Calculated properties

Crystal	Symmetry	System	Method	Remark	Result
the aqueous cleavage of the Si-N bond of Si(SiH3)3-NHSiH3 (a cluster model of silicon-rich nitride) by H3PO4	-	3 further explicit waters, etchant at 1 mol/L, direct path with no adduct	LC-ωPBE-D3(BJ)/SMD//B3LYP-D4	this method missed its lab check; rough, as its top isn't a saddle; ωB97M-V's Si-N barriers are far below those from measured etch rates	largest free energy barrier at 25 °C measured from the reactants or any preceding minimum 52.4 kJ mol⁻¹; per-bond log10 TST rate (rate in s⁻¹) for 1 M etchant at T = 25 °C 3.6
thermal Ru ALD (substrate: Ru(10-15), pulse order: Ru(DMBD)(CO)3, O2, H2)	-	doses: 10 Pa for 2 s then 100 Pa for 10 s then 100 Pa for 10 s, with 5 s purges, dmbd: 2,3-dimethylbutadiene	a mean-field microkinetic model on optB88-vdW//rev-vdW-DF2 (worse than guessing on published processes)	this model missed its lab check; every site acts as a step edge in the model; the precursor already loosens a ligand as it lands; the model has no sink for the precursor's carbon, so any that stays limits growth; no growth of Ru; that may be false, as this functional puts deposition too far uphill	net per-cycle Ru growth at 100 °C 0.00 atoms/nm²
amorphous In-Ga-Zn-O (In:Ga:Zn = 1:4:1)	-	O atom (bonded to 2 In and 1 Ga; 2.70 Å from the defect) at interstitial H (charge -1; as H on metal; nearest metals Ga at 1.6 Å, Zn at 1.8 Å, Ga at 2.8 Å, Ga at 2.9 Å and In at 3.1 Å)	DFT (r2SCAN)	such values missed their lab check; a learned potential made the glass; usually not the lowest form at this charge; includes a lasting rearrangement of the glass	¹⁷O quadrupolar coupling constant C_Q 5.17 MHz; EFG asymmetry parameter η 0.21
amorphous In-Ga-Zn-O (In:Ga:Zn = 1:3:2)	-	19 non-hydroxyl O atoms (those within 4 Å of the defect) at an O vacancy holding two H (charge +2; as one H on metal and a hydroxyl; the missing O was bonded to 2 Ga and 2 Zn; nearest metals Zn at 1.5 Å, Ga at 1.9 Å, Zn at 2.2 Å, Ga at 2.3 Å and Ga at 3.3 Å)	DFT (r2SCAN)	not checked against measurements; a learned potential made the glass; without the cell's charged background, about 0.2 eV higher per unit of positive charge	initial-state contribution to the mean oxygen 1s binding-energy shift from the same atoms in the absence of the defect 0.06 eV
C-type yttrium oxide	-	aluminum replacing yttrium next to a native oxygen interstitial (Al_Y–O_i), charge +1, spin 1/2, on the Y site with 6 O at a mean 2.28 Å, about C1 symmetry	hybrid DFT (HSE06)	this charge is never the stable one	total aluminum spin population 0.00 electrons; total oxygen spin population 1.03 electrons; total yttrium spin population -0.03 electrons
H-terminated Si(111) (one H per top Si atom) with 5.2 HF per nm² adsorbed	-	reaction HF(g) → HF(surface, split or whole), 1.15 nm² cell	HSE06//r²SCAN+rVV10	r2SCAN+rVV10 missed its lab check on metals; a rebuilt layer, which a real surface needn't reach	ΔEr averaged over the coverage interval starting at 3.5 nm⁻² and ending at this coverage -0.89 eV
fcc silver	-	vacancy-assisted diffusion of substitutional magnesium on silver sites, path: the lowest for long-range travel	DFT (PBEsol)	this method missed its lab check	minimum eigenvalue of ΔPij = Pij(saddle) − ⟨Pij(ground state)⟩, averaged over orientations, P being the elastic dipole tensor (positive for expansion) -0.1 eV; second-largest eigenvalue of the migration dipole tensor P_sad − ⟨Pgs⟩, ground state averaged over its orientations, positive sign for dilation 0.8 eV; largest principal value of the saddle-point elastic dipole tensor relative to the orientationally averaged ground-state dipole tensor (positive for lattice expansion) 6.2 eV
(Ga, Ta) co-doped SrZrO3 perovskite (1 Ga and 1 Ta on Zr sites per 8 f.u.)	-	lowest arrangement found, stress-free, space group P-1, pseudocubic axes a ≤ b ≤ c	DFT (PBEsol)	not checked against measurements	lattice constant a 4.049 Å; b lattice parameter 4.052 Å; lattice parameter c 4.061 Å; volume per formula unit 66.64 Å^3; average bond angle at the anions bridging octahedra 157.7 deg; max. cell-angle deviation from 90° 0.2 deg
β-Si3N4(0001) with respective NH2 and NH surface densities of 6.0 and 6.0 nm⁻²	-	reaction N-H* + Al(OiPr)3 → N-Al(OiPr)2* + iPrOH (first ligand exchange), 1.50 nm² cell	HSE06-D3(BJ)//r²SCAN+rVV10	not checked against measurements	initial-state adsorption energy ΔE_ads (negative if energetically favourable) -2.42 eV; ΔE from infinitely separated reactants to infinitely separated products -0.17 eV; net energy change from isolated reactants to isolated products at the most favorable site examined -1.34 eV; net energy change for adsorption plus surface reaction, starting from separated reactants and excluding product desorption -1.65 eV; desorption energy of the gas-phase product 1.48 eV
normal spinel magnesium aluminate	-	zirconium replacing magnesium (Zr_Mg), with the pure elements as reservoirs	r²SCAN with HSE06 band edges	not checked against measurements	midgap formation energy 0.17 eV; preferred defect charge q with the electron chemical potential at mid-gap 2 e
SiO2(101) (α-cristobalite, single SiOH: 4.9 nm⁻²)	-	C atom (in CHO2Ru; bonded to H and 2 O) of the adsorbed product of the step O-Ru(C5H5)* + HCOOH → O-Ru(O2CH)* + CpH (earlier: RuCp2 binds at O-H and loses Cp as CpH), coverage 0.61 per nm²	HSE06 ΔSCF on r²SCAN+rVV10 geometries	its lab check passed, but had no case like this; the product may have lower forms; less sure, as electrons probably drifted into a level that the hole pulls down	C 1s BE (vs. E_vac of the adsorbate-free surface, one-point calibration to experiment) 294.29 eV
a-In-Ga-O (cation ratio In:Ga = 1:2)	-	O atom (neighbours Ga at 1.87 Å (which has 4 O), In at 2.06 Å (7 O), In at 2.18 Å (6 O); 3.84 Å from the defect) at an O vacancy (charge 0; the missing O was bonded to 1 In and 2 Ga; nearest metals Ga at 1.5 Å, In at 1.5 Å, Ga at 2.5 Å, Ga at 3.3 Å and In at 3.4 Å), 1 eV broadening, energy scale calibrated to ZnO's measured peak	r²SCAN with a full core hole	such values missed their lab check; a learned potential made the glass	O K-edge absorption threshold (taken at a cross-section of 0.25 Mb) 532.39 eV; intensity-weighted mean energy of the O K-edge absorption (528–548 eV) 538.25 eV; oxygen K-edge absorption peak energy (1st of 2 peaks) 534.0 eV; photon energy of O K-edge absorption peak 2 of 2 536.6 eV
W-site Nb next to a S-site P in an unsupported 2H-WS2 monolayer	-	-	r²SCAN+rVV10	such values missed their lab check	acceptor level (1-/0) above Ev 0.60 eV; acceptor level (1-/0) below Ec 1.37 eV; charge-state transition energy E(0/-1) on the absolute vacuum scale -5.35 eV; double acceptor level (2-/1-) above Ev 1.74 eV; double acceptor level (2-/1-) below Ec 0.23 eV; charge-state transition energy E(-1/-2) on the absolute vacuum scale -4.21 eV
orthorhombic antimony selenide	Pnma	nitrogen replacing selenium (N_Se), on the 4c site with 3 Sb neighbours at a mean 2.87 Å, with the pure elements as reservoirs	hybrid DFT (HSE06)	not checked against measurements	midgap formation energy 2.27 eV; preferred defect charge q with the electron chemical potential at mid-gap -1 e; defect formation energy at the valence band maximum (q = +4) 1.69 eV; defect formation energy at the valence band maximum (q = +2) 2.02 eV; defect formation energy at the valence band maximum (q = +1) 2.19 eV; defect formation energy at the valence band maximum (q = -1) 2.99 eV
surface-hydroxylated anatase TiO2(001) (4.7 OH_t/nm²)	-	O atom (in CHO2; bonded to C, and to Ti of the surface; one of 2 alike) of the adsorbed product of the step OH* + HCOOH → O2CH* + H2O, coverage 0.78 per nm²	r²SCAN ΔSCF on r²SCAN+rVV10 geometries	not checked against measurements; the real surface's full reconstruction is left out; the product may have lower forms	EB(O 1s) − EB(O 1s, O bonded to C in HCOOH gas) -0.78 eV; ΔBE_initial(O 1s) vs. O bonded to C in HCOOH(g) 1.45 eV; final-state contribution to the O 1s core-level shift relative to O bonded to C in gas-phase HCOOH -2.23 eV
TaN	Fm-3m	(111) surface, 17.8 Å slab, relaxed in the 1×1 cell, cut between atomic planes 1.27 Å apart, with Ta outermost on one side and N on the other, on the side cut with Ta outermost, for the Ta atom 2.28 Å below the outermost atom	DFT (r2SCAN)	in r2SCAN the structure is unstable, or nearly so, even before it's strained; may depend on the slab's thickness; the slab may have begun to change phase, so it may depend on the thickness; the clean faces are a reconstruction, which may need heat to form; the slab has begun to turn into another phase	z − z_bulk (z along the outward surface normal) 0.41 Å; lateral displacement relative to the bulk-terminated position 1.77 Å; Bader charge 1.76 e; minimum Ta-N distance 2.143 Å